formula, system, method, remark, result
Rh(hfac)(CO)2* → Rh(CF3C(O)CC(CF3)O)(CO)2* + H* on Rh(111) at 11.4 Al per nm² precoverage, "1.57 nm² cell, hfac: hexafluoroacetylacetonate", rev-vdW-DF2, "this method missed its lab check on clean surfaces' barriers; the layer has a lower arrangement that the search missed; the surface itself rearranges; the layer rearranges into a higher form than its reference, and a lower one may exist; the search may have missed a lower arrangement of the layer", energy of the transition state relative to the gas-phase reactant -3.15 eV
"clean (010)-oriented NiSi surface (Pnma convention, b shorter than a and c)", "Si atom (bonded to 4 O) of intact adsorbed Si(OEt)4, coverage 0.44 per nm²", RPBE ΔSCF on r²SCAN+rVV10 geometries, "not checked against measurements; the thin slab distorts; the surface is metastable, as it has a lower form", "core-level Si 2p3/2 binding-energy shift (relative to Si bonded to 4 O in gaseous Si(OEt)4, after adding the adsorbate-free surface's work function) 0.94 eV"
gas-phase ion-pair formation e⁻ + GaBr3(SMe2) → GaBr3⁻ + Me2S⁺ + e⁻, -, CCSD(T)//ωB97X-D3(BJ), not checked against measurements, thermochemical threshold energy at 0 K 7.78 eV
amorphous InGaZnO4, "O atom (neighbours Ga at 1.84 Å (which has 4 O), Zn at 1.93 Å (4 O), Zn at 2.04 Å (4 O); 2.97 Å from the defect) at an O vacancy holding one H (charge -1; as H on metal; the missing O was bonded to 1 Ga and 3 Zn; nearest metals Zn at 1.6 Å, Zn at 1.8 Å, Ga at 1.9 Å, Zn at 2.0 Å and In at 3.4 Å)", r²SCAN ΔSCF, "not checked against measurements; a learned potential made the glass; metals trap two of the electrons, and in HSE06 such forms are almost never as stable as charge +1; without the cell's charged background, about 0.2 eV higher per unit of positive charge", core-level O 1s binding-energy shift (relative to its element's mean in the defect-free film) -0.30 eV